[CCSD(T)//ωB97X-D3(BJ)] WH + H channel of gas-phase WH2 dissociation (remark: not checked against measurements): bond dissociation energy at 0 K = 2.82 eV
[PBE0-D3(BJ)] gas-phase reaction CrO2(NMe2)2 → CrO2(NMe2) + NMe2: Cr-N distance to the leaving ligand in the reactant = 1.799 Å, total Wiberg-Mayer bond order to the leaving ligand = 0.93, relaxed force constant of the bond that breaks = 384 N/m, Bader charge on the leaving ligand in the reactant = -0.28 e, electronic dissociation energy to unrelaxed fragments = 267 kJ/mol
[PBEsol at r2SCAN's lattice] m-HfO2, Si_Hf-Nb_Hf associate, charge +1, C1 symmetry, local vibrational mode: the highest of 2, mainly a stretch of O-Si (remark: its lab check passed, but had no case like this): harmonic wavenumber = 914 cm-1
[rev-vdW-DF2] clean 2×1-reconstructed Si(001) surface, band of the symmetric Si-Cl stretch of Cl bonded to Si (mixed with the motion of the slab's own bonds; Si-Si stretch of Si bonded to three Cl and Si; one mode per cell) at the reacting site after the step SiHCl3(g) → SiCl3* + H* (at the two atoms of one dimer (bare Si and bare Si)), simulation cell of 2.4 nm² (remark: not checked against measurements; the product may have lower forms; less sure, as it couples to atoms that were held): infrared intensity (per cell, field normal to the surface) = 4.6 km/mol
[rev-vdW-DF2//r2SCAN+rVV10] clean (0001) surface of ruthenium, reaction Hf(NMe2)4 → C8H23HfN4* + H* (by C-H scission; Hf(NMe2)4 = tetrakis(dimethylamido)hafnium) at a full inhibitor layer of hexafluoroacetylacetone (enol) (bound by Hhfac → C5HO2F6* + ½ H2; 2.5 per nm²), supercell area of 1.57 nm² (remark: not checked against measurements; a product has no bond to the surface, and might desorb; the inhibitors move aside, over an unknown barrier): reaction energy (from the separated reactants to the adsorbed products) = -1.04 eV
[HSE06 + Boltzmann transport with a constant mean free path] Sr3Al2Si2 [Immm], structure optimized with r2SCAN, axes chosen so that c > b > a (remark: the same calculation in r2SCAN missed its lab check; so anisotropic that a polycrystal's value can lie far from the mean): apparent carrier density from the size of the mean Hall coefficient at 295 K = 8.40 ×10²² cm⁻³, Hall mobility at 295 K per nm of mean free path = 0.171 cm²/(V s)
[ωB97M-V//ωB97X-D3(BJ)] the product complex of the gas-phase protolysis CoCp2 + N2H4 → Co(NH2NH)Cp + CpH, doublet (remark: not checked against measurements): enthalpy at 298 K relative to the separated reactants = 73.9 kJ/mol
[r2SCAN+rVV10//rev-vdW-DF2] *Al(CH3CH(CH2)CH3)2(Me-amd) → *Al(CH3CH(CH2)CH3)2 + *Me-amd over Al3Sc(111) (Al/Sc-terminated), Me-amd: N,N'-dimethylacetamidinate (remark: the same calculation in rev-vdW-DF2 missed its lab check): activation barrier from the adsorbed reactant = 0.23 eV, energy of the transition state relative to the gas-phase reactant = -1.38 eV
[HSE06 on r2SCAN+rVV10 geometries] polar orthorhombic (Pca21) ZrO2 with Ti on 3.12% of the cation sites, stress-free, one quasi-random Zr31TiO64 cell, lowest unconstrained path found for polarization reversal in 32 formula units: theoretical band gap (at the transition state) = 5.0 eV
[B3LYP-D4/C-PCM] intermediate in the aqueous cleavage of the Si-Si bond of Si(OH)3-SiH3 (a cluster model of silicon) by two HF, 3 further explicit waters, etchant at 1 mol/L, its parts already together, associative path; at this point: adduct: Si-Si distance (bond to the leaving group) = 2.348 Å, Si-F distance (new bond) = 1.733 Å, angle between the new bond and the bond to the leaving group = 93 degrees
[optB88-vdW//rev-vdW-DF2] dissociation of adsorbed CH2NH into adsorbed CH2 and adsorbed NH on the Ru/Si-terminated (110) surface of CsCl-type RuSi (remark: the same calculation in rev-vdW-DF2 missed its lab check): activation barrier from the adsorbed reactant = 1.43 eV, energy of the transition state relative to the gas-phase reactant = 0.24 eV
[RPBE ΔSCF on r2SCAN+rVV10 geometries] bare Rh(111), Ru atom (in C5H5Ru; bonded to 5 C, and to 3 Rh of the surface) of the adsorbed product of the step RuCp2 → Ru(C5H5)* + C5H5*, coverage 1.01 per nm² (remark: its lab check passed, but had no case like this; its calibration, in a metal, may not carry over; the product may have lower forms; less sure for a transition metal in a compound): core-level Ru 3d5/2 binding energy (from the Fermi level, calibrated to one measured line) = 279.66 eV
[ωB97M-V without VV10//ωB97X-D3(BJ)] gaseous Al(SiH3)Cl, name: chloro(silyl)aluminium: dipole moment = 1.68 D
[GGA-PBEsol] polar orthorhombic (Pca21) Hf0.5Zr0.5O2 with Sr on 6.25% of the cation sites and compensating vacancies on 3.12% of the O sites, stress-free, one quasi-random Hf15Zr15Sr2O62 cell, uniform polarization reversal with the polar and spacer layers swapping roles (remark: the same calculation in r2SCAN+rVV10 missed its lab check; real films switch at far lower fields): intrinsic coercive field from the path's steepest slope (forward) = 5.7 MV/cm, intrinsic coercive field from the path's steepest slope (backward) = 1.5 MV/cm
[r2SCAN+rVV10] Lu-doped wurtzite GaN with Lu on 33.3% of cation sites, (0001)-oriented film at 0% biaxial strain, single Ga32Lu16N48 special quasirandom structure, monodomain: clamped-ion piezoelectric constant e33 = -0.79 C/m², internal-strain part of the piezoelectric constant e33 = 2.55 C/m², clamped-ion elastic constant C33 = 353 GPa
[PBEsol + Boltzmann transport with a constant mean free path] LaRu2Ge2 [I4/mmm], r2SCAN-relaxed structure (remark: not checked against measurements): transverse orbital magnetoresistance Δρ/ρ (averaged over three axes, with field times mean free path at 100 T nm) = 0.54 %, transverse orbital magnetoresistance Δρ/ρ (averaged over three axes, with field times mean free path at 1000 T nm) = 20 %, longitudinal orbital magnetoresistance Δρ/ρ (averaged over three axes, with field times mean free path at 100 T nm) = 0.18 %, longitudinal orbital magnetoresistance Δρ/ρ (averaged over three axes, with field times mean free path at 1000 T nm) = 3.3 %
[B2GP-PLYP-D3(BJ)//ωB97X-D3(BJ)] gas-phase electron-impact dissociative ionization SnF2(OH) + e⁻ → F⁺ + SnF(OH) + 2e⁻ (remark: not checked against measurements): thermochemical threshold energy at 0 K = 19.96 eV
[LDA on PBEsol geometries] Al3Zr [I4/mmm], randomly placed interstitial O atoms, D0₂₃-type, 5.8 for every 100 host lattice sites: density of states at the Fermi level = 0.31 states/(eV atom)
[optB86b-vdW] a 3-layer stack of WSe2 in AbA BcB CbC stacking, sites lettered from the bottom, anions in capitals (remark: not checked against measurements): valence band maximum relative to the vacuum above = -5.111 eV, conduction band minimum relative to the vacuum above = -3.930 eV
[r2SCAN-D4//ωB97X-D3(BJ)] gas-phase SnH2(NH3) fragmentation yielding SnH2 and NH3 (remark: not checked against measurements): bond dissociation energy at 0 K = 0.89 eV
[dielectric-dependent range-separated hybrid r2SCAN] free-standing monolayer MoSSe (Janus 2H) (remark: such values missed their lab check): valence band maximum relative to the vacuum level = -6.33 eV
[r2SCAN ΔSCF on r2SCAN+rVV10 geometries] O(2×1)/Mo(110) with threefold-hollow adsorption at θ_O = 0.5, Al atom (bonded to 3 Cl, and to O of the surface) of intact adsorbed AlCl3, adsorbate coverage of 0.89 per nm² (remark: its lab check passed, but had no case like this; its calibration, in a metal, may not carry over; at best metastable, as a reacted form is lower): core-level Al 2p3/2 binding energy (from the Fermi level, calibrated to one measured line) = 75.11 eV
[r2SCAN + Boltzmann transport with a constant mean free path] half-Heusler HfRuSb, r2SCAN-relaxed structure (remark: this method missed its lab check): apparent carrier density from the size of the mean Hall coefficient at 295 K = 2.87 ×10²² cm⁻³, Hall mobility at 295 K per nm of mean free path = 2.06 cm²/(V s)
[HSE06-D3(BJ)//r2SCAN+rVV10] amorphous Al2O3 with 7.2 OH per nm², reaction O-H* + MoO2Cl2 → O-MoO2Cl* + HCl at a full inhibitor layer of trichloro(propyl)silane (bound by Si(nPr)Cl3 + H* → SiC3H7Cl2* + HCl; 2.7 per nm²), 1.11 nm² cell (remark: not checked against measurements; from a constrained structure, not a true saddle; one patch of a glass that a learned potential made; the slab has a lower form): transition-state energy (relative to the separated reactants) = 0.30 eV, activation barrier (from the adsorbed state) = 1.19 eV